Computed values

r2SCAN shifted to the HSE06 gap gives Ca6HfS8 (Fm-3m) a lowest photon energy with direct absorption coefficient α_dir ≥ 10 μm⁻¹ of 4.10 eV, a direct contribution to the absorption coefficient at 589 nm of 0.00 per μm and an ideal PCE at 0.5 μm absorber thickness (direct transitions only) of 1.3 %.
HSE06 gives CuMnPa2O8 (P1) a calculated lowest direct bandgap of 2.94 eV and a calculated Eg^SOC of 2.77 eV.
r²SCAN predicts that Y6Zn5Sn intermetallic (Immm) has an interband ε2 averaged over 800–2500 nm of 19.
r²SCAN gives Y4RhPd2 intermetallic (R-3m) a L* value of 74, an a* coordinate in CIELAB color space of 3, a CIELAB b* (+ yellow, − blue) of 7 and a CIELAB chroma C* of 8.
r2SCAN+U predicts that barium iron niobate (P-3m1) has a ΘCW of -52 K.
r²SCAN gives LaPd3Al2 intermetallic (P6/mmm) an interband part of Im ε(ω) at a photon energy of 3 eV of 9.0 and an interband part of Im ε(ω) at a photon energy of 5 eV of 7.4.
r²SCAN predicts that TiV3Ru4 intermetallic (Pmmm) has a L* value of 81, an a* coordinate in CIELAB color space of 1, a CIELAB b* (+ yellow, − blue) of -4 and a CIELAB chroma C* of 4.
r²SCAN gives CdBe2Se3 (cadmium beryllium selenide) (Fdd2) a mean Bader effective charge QB of Cd of 0.79 e, a mean Bader effective charge QB of Be of 1.64 e and a mean Bader effective charge QB of Se of -1.36 e.